DFT results

With ωB97M-V//ωB97X-D3(BJ), we obtain for Ir(EtCp)(CO)2 + CH$_{3}$ → Ir(cyclo[C(CH$_{2}$CH$_{2}$)CHCHCHCH])(CO)$_{2}$ + CH$_{4}$ in the gas phase (remark: this method missed its lab check on activation energies) an enthalpic barrier at 298 K from infinitely separated reactants along the doublet reaction path of 53.0 kJ mol⁻¹.
With PBEsol on HSE06 geometries, we obtain for the N$_{O}$–Zr$_{Si}$ center in alpha-quartz silicon(IV) oxide [P3$_{2}$21, no. 154] (charge +2, spin 1/2, about C1 symmetry, nucleus: O with 2 Si at 1.58 to 1.64 Å, 2.75 Å from the atom with the most spin) an isotropic part of the ¹⁷O hyperfine tensor of -3.61 MHz, an A$_{dip}$(¹⁷O) (A∥ = A$_{iso}$ + 2A_dip) of -5.25 MHz, a ¹⁷O quadrupole coupling constant of -5.03 MHz and an atomic spin population (Voronoi partitioning) of 0.029 electrons.
With RPBE//rev-vdW-DF2, we obtain for scission of a ring bond in cyclo[C(C)CHCHCHCH]*, yielding CHCHCHCHCC*, on Rh(100) an energy barrier for the surface reaction from the adsorbed initial state of 0.82 eV.
With harmonic transition-state theory on rev-vdW-DF2, we obtain for the reaction CH$_{3}$OH* → CH$_{3}$O* + H* on Ru(0001) precovered with 2.9 TMM per nm² (1.02 nm² cell, tmm: trimethylenemethane) (remark: this method missed its lab check on clean surfaces' barriers) a decadic logarithm of the forward rate coefficient in s⁻¹ at 200 °C of 3.8, a decadic logarithm of the forward rate coefficient in s⁻¹ at 300 °C of 5.0, a decadic logarithm of the forward rate coefficient in s⁻¹ at 400 °C of 5.8, a log10 of the reverse rate coefficient in s⁻¹ per surface site at 300 °C, for unit coverages of the reacting species of 2.0 and a common logarithm of the reaction probability per surface collision from the gas phase at 300 °C, layer blocking not included of -7.9.